With HSE06, we obtain for HgAs2O6 [#162] a calculated smallest direct band-gap energy Eg,dir of 3.44 eV.

With HSE06, we obtain for BiPO4 [P21/m] a calculated smallest direct band-gap energy Eg,dir of 5.58 eV.

Calculations on C3N4 [#176] with HSE06 yield a calculated smallest direct band-gap energy Eg,dir of 5.10 eV.

Calculations on Hg3AsBr3 [Pnma] with HSE06 yield a calculated smallest direct band-gap energy Eg,dir of 1.69 eV.

With HSE06, we obtain for TeSe [P3121] a calculated smallest direct band-gap energy Eg,dir of 0.73 eV. Measurements on Se0.5Te0.5 (alloy, P3121) find an optical gap of 0.75 eV (approximate, nominal composition, optical absorption).

Calculations on MnWO4 [#13] with r2SCAN yield a calculated smallest direct band-gap energy Eg,dir of 1.96 eV.

Calculations on Ag3NiF6 [#14] with r²SCAN+U yield a calculated smallest direct band-gap energy Eg,dir of 0.37 eV.

Calculations on Sr3Ta2O8 [R-3m] with HSE06 yield a calculated smallest direct band-gap energy Eg,dir of 5.74 eV, a ρ of 6.05 g/cm^3 and a signed distance to the hull of all other phases (positive above) of 86 meV/atom.

With HSE06, we obtain for SbSe2 [#12] a calculated smallest direct band-gap energy Eg,dir of 1.29 eV.

Calculations on BiGeTe3 [P-31m] with HSE06 yield a calculated smallest direct band-gap energy Eg,dir of 0.49 eV and a calculated E_gap with SO coupling of 0.14 eV.

Calculations on KTlS [#11] with HSE06 yield a calculated smallest direct band-gap energy Eg,dir of 2.41 eV and a calculated E_gap with SO coupling of 2.10 eV.

Calculations on ZnTa2N4 [#227] with HSE06 yield a calculated smallest direct band-gap energy Eg,dir of 1.16 eV, a ρ of 9.65 g/cm^3 and a signed distance to the hull of all other phases (positive above) of 28 meV/atom.